Simulation summary

Within r2SCAN+rVV10, the reaction HF(g) → HF(surface, split or whole) on α-quartz SiO2(0001) with 9.7 F per nm², after adsorbing 4.2 HF per nm² (1.44 nm² cell) (remark: not checked against measurements; a rebuilt layer, which a real surface needn't reach) is found to have a mean ΔE_rxn from zero up to this coverage of -0.60 eV and an avg. reaction energy, initial coverage 2.8 nm⁻², final coverage as stated of -0.60 eV.
Within HSE06//r2SCAN+rVV10, the reaction HF(g) → F(surface) + 1/2 H2(g) on initially unpassivated silicon (111), 2×2 adatom model with rest atoms, after adsorbing 1.3 fluorine atoms per nm² (1.53 nm² supercell) (remark: r2SCAN+rVV10 missed its lab check on metals) is found to have a mean ΔE_rxn from zero up to this coverage of -1.86 eV.
The reaction H(surface) + HI(g) → I(surface) + H2(g) on 4H-SiC(0001) surface with every top-layer Si capped by one H, after 12.2 H per nm² are exchanged for I (0.98 nm² supercell) was studied in RPBE//r2SCAN+rVV10 (remark: r2SCAN+rVV10 missed its lab check on metals; a rebuilt layer, which a real surface needn't reach; on the hexagonally stacked one of this polytype's two terraces), where its mean ΔE_rxn from zero up to this coverage equals 1.08 eV and its avg. reaction energy, initial coverage 9.2 nm⁻², final coverage as stated equals 2.76 eV.
Within rev-vdW-DF2//r2SCAN+rVV10, the reaction 1/2 F2(g) → F(surface) on Ir(100) surface carrying 3.4 adsorbed fluorine atoms per nm², with no termination before adsorption (1.18 nm² supercell) (remark: r2SCAN+rVV10 missed its lab check) is found to have a mean ΔE_rxn from zero up to this coverage of -2.76 eV and an avg. reaction energy, initial coverage 0.9 nm⁻², final coverage as stated of -2.78 eV.
Within HSE06//r2SCAN+rVV10, the reaction H2O(g) → O(surface) + H2(g) on diamond(100)-(2×1), with one H on each dimer atom, after adsorbing 7.9 O per nm² (1.01 nm² supercell) (remark: r2SCAN+rVV10 missed its lab check on metals) is found to have a mean ΔE_rxn from zero up to this coverage of 0.84 eV.
The reaction O(surface) + H2S(g) → S(surface) + H2O(g) on initially clean monoclinic WO3(001) with 1.8 O atoms per nm² replaced by S (1.08 nm² supercell) was studied in HSE06//r2SCAN+rVV10 (remark: not checked against measurements), where its mean ΔE_rxn from zero up to this coverage equals 0.13 eV and its avg. reaction energy, initial coverage 0.9 nm⁻², final coverage as stated equals 0.13 eV.
Within HSE06//r2SCAN+rVV10, the reaction 1/2 Cl2(g) → Cl(surface) on GaN(10-10) slab, initially bare, with Cl surface coverage of 4.1 atoms per square nanometre (0.99 nm² supercell) (remark: not checked against measurements) is found to have a mean ΔE_rxn from zero up to this coverage of -1.36 eV and an avg. reaction energy, initial coverage 2.0 nm⁻², final coverage as stated of -1.28 eV.
Within rev-vdW-DF2//r2SCAN+rVV10, the reaction 1/2 H2(g) → H(surface) on Co(0001) surface carrying 28.5 adsorbed hydrogen atoms per nm², with no termination before adsorption (0.63 nm² supercell) (remark: r2SCAN+rVV10 missed its lab check; a lower structure may exist; its electronic state is in doubt) is found to have a mean ΔE_rxn from zero up to this coverage of -0.27 eV and an avg. reaction energy, initial coverage 19.0 nm⁻², final coverage as stated of 0.13 eV.